In4GaAs2Sb3(100) surface [#119], 8.9 Å slab / vdW-DF2 (remark: doubtful: it includes the strain energy of another functional's geometry) / surface energy: 0.35 J/m2
ZrCuGe [P4/nmm], (001) surface, 20.0 Å film / GGA-PBEsol / density of states within about 0.2 eV of the Fermi level: 0.519 states/eV per atom
sodium copper trifluoride(001) surface [#62], 8.1 Å slab / PBEsol+U (remark: doubtful: the cells may differ in a second way, such as a distortion that only some of them made, so their differences needn't come from the stated change) / theoretical band gap: 0.00 eV
HfAuAl [#216], neutral Al antisite on the Au site (Al_Au), periodic cell with 48 atoms / HSE (remark: doubtful: the moment doesn't fit the electron count, so bands are partly filled on this k-mesh) / theoretical widest gap near the Fermi level: 0.496 eV / theoretical gap between filled and empty levels: 0.000 eV / net spin moment of the cell: 1.25 μB / largest spin moment on one atom: 0.086 μB
BaInTaO5 [#15] / r²SCAN / energy of formation: -2.76 eV/atom
A15 V3Ge [Pm-3n], Re substituting for Ge, 1 in 8 / MACE-MPA-0 (machine-learned potential) / substitution energy: 0.49 eV
Hf3ZrN2 [P-3m1], neutral Zr interstitial, 36-atom cell, from the pure elements / PET-OMAD-S (machine-learned potential) / defect formation energy: 5.96 eV
AuAgSb(110) surface [#216], 4.5 Å slab / GGA-PBEsol / surface energy: 0.73 J/m2
Ga2Al3N5 [#160], neutral missing N atom (v_N) (site 5 of 5), pure-element reservoirs, 40-atom supercell / HSE (remark: doubtful: it includes the strain energy of another functional's geometry) / defect formation energy: 5.70 eV
Nb3MoCN2(100) surface [#71], 4.4 Å slab / GGA-PBEsol (remark: doubtful) / density of states within about 0.2 eV of the Fermi level: 0.521 states/eV per atom
Fe3C-type Pt3Si, Zn on the Pt site (Zn_Pt) (site 2 of 2), 1/24 substitution / r²SCAN / substitution energy: 0.32 eV
Rb2AgVSe4 [Fddd], (100) surface, 7.4 Å film / HSE (remark: doubtful) / ionization energy: 3.86 eV
FeSi2 [P4/mmm], Re substituting for Fe, 1 in 8 / GGA-PBEsol / substitution energy: 1.20 eV
TiTa8(100) surface [#139], 4.9 Å slab / HSE (remark: doubtful) / density of states within about 0.2 eV of the Fermi level: 0.699 states/eV per atom
Mg3AuZn8 [#8], neutral missing Mg atom (v_Mg) (next to 3 Au, 1 Mg and 12 Zn), periodic cell with 36 atoms / HSE03 / density of states within about 0.4 eV of the Fermi level: 0.224 states/eV per atom
Sr2ZnGe2OS6 [P-421m] / SevenNet-0 (machine-learned potential) / bulk modulus: 41 GPa
Fe3Pt2Pd(110) surface [#123], 7.6 Å slab / r²SCAN / net moment: 1.80 μB/atom
SrRh2SiGe(110) surface [#129], 8.5 Å slab / r²SCAN / surface energy: 1.13 J/m2
Mg7In2Ga [#156], neutral missing In atom (v_In) (8-fold site), periodic cell with 40 atoms / SOGGA / density of states within about 0.4 eV of the Fermi level: 0.333 states/eV per atom
BaRa3Te4 [#221] / PET-MAD-S 1.6 (machine-learned potential) / shear modulus (Hill average): 13.32 GPa / Young's modulus (Hill average): 33.84 GPa / highest zone-centre vibration of the computed cell: 85.47 cm⁻¹ / energy of mixing from RaTe and BaTe in the Fm-3m structure: -11.32 meV/atom / Poisson's ratio (Hill average): 0.270 / longitudinal speed of sound in a polycrystal: 2.689 km/s
AgCu19 [#2], Ni on the Cu site (Ni_Cu) (site 9 of 10), 1/38 substitution / r²SCAN / density of states within about 0.4 eV of the Fermi level: 0.300 states/eV per atom
SnHgSe2 [#160], neutral Sn antisite on the Hg site (Sn_Hg), periodic cell with 28 atoms / HSE06+D3(BJ) / theoretical widest gap near the Fermi level: 0.913 eV / theoretical gap between filled and empty levels: 0.913 eV
Al3GaSe2S2Te2 [P1] / HSE12 / onset of strong absorption (10 per μm): 3.841 eV / reflectance at 589 nm: 17.44 % / refractive index at 589 nm: 2.434 / extinction coefficient at 589 nm: 0.000 / refractive index at 193 nm: 2.878 / extinction coefficient at 193 nm: 1.863
SrMgPd2(11-20) surface [#166], 9.0 Å slab / HSE03 / work function: 3.34 eV